According to harmonic transition-state theory on r²SCAN+rVV10//rev-vdW-DF2, the reaction H2O* + I* → HI* + OH* on Al/Co-terminated CoAl(110) (remark: the same calculation in rev-vdW-DF2 missed its lab check on barriers; the slab's lower magnetic state isn't used) has a common logarithm of the rate constant of the forward reaction in s⁻¹ per site, at 200 °C and unit coverages of -1.6, a common logarithm of the rate constant of the forward reaction in s⁻¹ per site, at 300 °C and unit coverages of 0.7, a common logarithm of the rate constant of the forward reaction in s⁻¹ per site, at 400 °C and unit coverages of 2.3 and a log10 of the reverse rate coefficient in s⁻¹ per surface site at 300 °C, for unit coverages of the reacting species of 9.5.
At the harmonic transition-state theory on r²SCAN+rVV10//rev-vdW-DF2 level, dissociation of adsorbed Mo(OH) into Mo* and OH* on Mo(111) (remark: the same calculation in rev-vdW-DF2 missed its lab check on barriers) shows a log10 of the forward rate constant in s⁻¹ at 200 °C of 5.2, a log10 of the forward rate constant in s⁻¹ at 300 °C of 6.6, a log10 of the forward rate constant in s⁻¹ at 400 °C of 7.6 and a log10 of the reverse rate coefficient in s⁻¹ per surface site at 300 °C, for unit coverages of the reacting species of 9.6.